First-principles data

| Compound | Case | Method | Remark | Result |
|---|---|---|---|---|
| F_O defect in amorphous InGaZnO4 with a low mass density of 5.53 g cm⁻³ | charge +1, as a fluoride ion, with F bonded to Ga at 1.92 Å, Zn at 2.10 Å, In at 2.32 Å | r2SCAN | a learned potential made the glass | largest harmonic vibrational wavenumber with only the defect atoms free to move 418 1/cm; Bader charge on that F atom -0.80 e |
| interstitial chlorine in amorphous indium gallium zinc oxide (In:Ga:Zn = 3:1:1) | charge -1, as a chloride ion, with Cl bonded to In at 2.67 Å, In at 2.85 Å, In at 2.90 Å | r2SCAN | a learned potential made the glass | largest harmonic vibrational wavenumber with only the defect atoms free to move 220 1/cm; Bader charge on that Cl atom -0.69 e |
| nitrogen-on-oxygen substitutional defect in amorphous indium-gallium-zinc oxide (In:Ga:Zn molar ratio of 2:1:3) | -1 charge state, nitride N coordinated by one Zn (1.92 Å) and three In (2.10, 2.17, 2.34 Å) | r2SCAN | a learned potential made the glass | largest harmonic vibrational wavenumber with only the defect atoms free to move 618 1/cm; Bader charge on that N atom -1.49 e |
| interstitial O in amorphous Ga-Zn oxide (Ga:Zn = 2:1) | charge -2, as an oxide ion, with O bonded to Ga at 1.81 Å, Ga at 1.92 Å, Ga at 2.00 Å | r2SCAN | a learned potential made the glass | largest harmonic vibrational wavenumber with only the defect atoms free to move 718 1/cm; Bader charge on that O atom -1.34 e |
| interstitial O in amorphous In-Zn oxide (In:Zn = 2:1) | charge -2, as an oxide ion, with O bonded to In at 2.11 Å, In at 2.19 Å, In at 2.24 Å, In at 2.30 Å | r2SCAN | a learned potential made the glass | largest harmonic vibrational wavenumber with only the defect atoms free to move 560 1/cm; Bader charge on that O atom -1.29 e |
| fluorine-on-oxygen substitutional defect in amorphous indium-gallium-zinc oxide (In:Ga:Zn molar ratio of 5:1:6) | charge -1, as a fluoride ion, with two electrons trapped near it, with F bonded to Zn at 2.03 Å, In at 2.26 Å, In at 2.38 Å | r2SCAN | a learned potential made the glass; in a larger cell the conduction band may take its electrons | largest harmonic vibrational wavenumber with only the defect atoms free to move 308 1/cm; Bader charge on that F atom -0.81 e |
| F dopant at the O site of amorphous In-Ga-O with cation ratio In:Ga = 2:1 | charge -1, as a fluoride ion, with two electrons trapped near it, with F bonded to In at 2.23 Å, In at 2.32 Å, In at 2.33 Å | r2SCAN | a learned potential made the glass; in a larger cell the conduction band may take its electrons | largest harmonic vibrational wavenumber with only the defect atoms free to move 340 1/cm; Bader charge on that F atom -0.81 e |
| fluorine-on-oxygen substitutional defect in amorphous indium-gallium-zinc oxide (In:Ga:Zn molar ratio of 1:1:2) | +1 charge state, F as fluoride coordinated to one Zn (2.10 Å) and two In (2.16, 2.30 Å) | r2SCAN | a learned potential made the glass | largest harmonic vibrational wavenumber with only the defect atoms free to move 348 1/cm; Bader charge on that F atom -0.80 e |